Calculated properties

* MnPt2Se6 (C2/m), (401) surface: r²SCAN surface energy 0.35 J/m2
* CdBeGe2P4 (I-4, no. 82): HSE06 lattice thermal conductivity along a at 300 K by the Boltzmann equation in HSE06 22.85 W/(m K), lattice thermal conductivity along b at 300 K by the Boltzmann equation in HSE06 22.85 W/(m K), lattice thermal conductivity along c at 300 K by the Boltzmann equation in HSE06 19.47 W/(m K), free path beyond which half of the heat is carried at 300 K by the Boltzmann equation in HSE06 415.6 nm, mean lattice thermal conductivity with one isotope of each element at 300 K by the Boltzmann equation in HSE06 23.62 W/(m K), share of the heat-carrying phonons' scattering that is by four-phonon collisions at 300 K by the Boltzmann equation in HSE06 6.5 %
* Mn3Cu3Te8 (R-3m, no. 166): r²SCAN net moment 0.72 μB/atom
* chalcopyrite CuGaTe2 (I-42d): an optimally tuned hybrid with spin-orbit coupling calculated band gap 1.16 eV; vs measured: band gap = 1.23 eV (chalcopyrite)
* ErBiO3 (R3c): HSE06 energy of formation -2.40 eV/atom
* Co2Ge (Pnma, no. 62): r²SCAN bulk modulus 202 GPa
* Co4GeB (Pnma): r2SCAN+DMFT at 600 K with a fixed double counting resistivity's change with a tenth of the assumed scattering rate 36 %, paramagnet's electronic thermal conductivity at 600 K by DMFT 18.2 W/(m K)
* Fe5Pt (Cmmm): r²SCAN volume 12.5 Å³/atom
* CdGe2I6 (P-31m, no. 162): r2SCAN+rVV10 energy of formation -0.44 eV/atom
* BiNaSe2 (R-3m, no. 166): HSE06 calculated least direct gap 1.83 eV
* MoYN2 (P-1, no. 2), temperature: 300: r²SCAN lattice thermal conductivity along c at 300 K by the Boltzmann equation in r2SCAN 15.63 W/(m K)
* Ca4ZnO5 (I4): G0W0 with spin-orbit coupling calculated band gap 5.47 eV
* ZnBeSi2P4 (I-4, no. 82): r2SCAN+rVV10 density 2.99 g/cm³, energy above competing phases 10 meV/atom, cohesive energy 4.09 eV/atom
* Rh4Tm5Ge10 (P4/mbm, no. 127), (210) surface: r²SCAN surface energy 1.41 J/m2
* AlNaSe2 (I4/mcm, no. 140): r²SCAN energy of formation -1.21 eV/atom
* Ca3RhN3 (P63/m): r²SCAN net moment 0.00 μB/atom